First-principles data

gas-phase CH4 activation by Rh(CH2CHCH2)(CO)2 through oxidative addition to yield RhH(CH2CHCH2)(CH3)(CO)2 by ωB97X-D3(BJ) (remark: a species has a lower, rearranged form) => C–H distance in the product (broken bond) 2.39 Å, MBO(C···H) for the cleaved bond in the product 0.07, new Rh–C bond length in the product 2.11 Å, Rh-C Mayer BO (bond formed, product) 0.88, new Rh–H bond length in the product 1.57 Å, Rh-H Mayer BO (bond formed, product) 0.83
transition state of the gas-phase abstraction Si(CH3)3(N(CH3)2) + NH2 → Si(CH2)(CH3)2(N(CH3)2) + NH3, on the S = 1/2 spin surface by ωB97X-D3(BJ) => r(C–H) for the bond being broken 1.29 Å, breaking-bond C-H MBO 0.57, N···H separation in the nascent bond 1.31 Å, Mayer bond index for the forming N-H bond 0.51